Computed values

Within hybrid DFT (HSE06), a (101)-oriented Au5Zn4Ge surface [P4/mmm] (9.4 Å thick film) is found to have a density of states within about 0.2 eV of the Fermi level of 0.310 states/eV per atom.
Within hybrid DFT (HSE06), Pb_Ag (site 3 of 3) in Ag3Cu3P2S8 [P1] (1 of 6 replaced) is found to have a lattice constant a of 6.348 Å, a lattice constant b of 6.352 Å, a lattice constant c of 7.989 Å, a mean distance from the doped site to its 4 nearest neighbours of 2.881 Å and a change in volume per atom of 2.606 %.